DFT results

PBE0-D3(BJ) run on gas-phase reaction Mo(NtBu)2(OEt)2 → Mo(NtBu)2(OEt) + OEt finished: length of the Mo-O bond to the dissociating ligand before dissociation = 1.889 Å, total Wiberg-Mayer bond order to the dissociating ligand = 0.80, relaxed stretching force constant of the bond being broken = 357 N/m, QTAIM charge of the leaving ligand in the reactant = -0.56 e, D_e to unrelaxed fragments = 409 kJ mol⁻¹
PBE0-D3(BJ) run on the gas-phase reaction MoO2(Me-amd)2 → MoO(Me-amd)2 + O, Me-amd: N,N'-dimethylacetamidinato finished: length of the Mo-O bond to the dissociating ligand before dissociation = 1.687 Å, total Wiberg-Mayer bond order to the dissociating ligand = 1.78, relaxed stretching force constant of the bond being broken = 768 N/m, QTAIM charge of the leaving ligand in the reactant = -0.86 e, D_e to unrelaxed fragments = 682 kJ mol⁻¹
PBE0-D3(BJ) run on gas-phase reaction MoO2 → MoO + O finished: length of the Mo-O bond to the dissociating ligand before dissociation = 1.682 Å, total Wiberg-Mayer bond order to the dissociating ligand = 1.94, relaxed stretching force constant of the bond being broken = 772 N/m, QTAIM charge of the leaving ligand in the reactant = -0.86 e, D_e to unrelaxed fragments = 608 kJ mol⁻¹
PBE0-D3(BJ) run on gas-phase reaction MoCl4(thf)2 → MoCl4(thf) + THF, thf: tetrahydrofuran finished: length of the Mo-O bond to the dissociating ligand before dissociation = 2.055 Å, total Wiberg-Mayer bond order to the dissociating ligand = 0.48, relaxed stretching force constant of the bond being broken = 179 N/m, QTAIM charge of the leaving ligand in the reactant = 0.15 e, D_e to unrelaxed fragments = 181 kJ mol⁻¹